{"formula": "a single Cu adatom on Ta(110) with Pb in a quarter of its top layer", "xc": "r2SCAN+rVV10", "remark": "the added element's arrangement is assumed", "nearest-neighbor Ta distance at the saddle point of the minimum-barrier hop [Å]": 2.41, "Δz from the clean surface's topmost atom, at the saddle point of the hop with the lowest activation energy [Å]": 1.48, "Bader charge at the saddle point for the most favorable hop [e]": -0.25, "abs(μ_spin) on the adatom (Hirshfeld, easiest-hop saddle) [μ_B]": 0.00}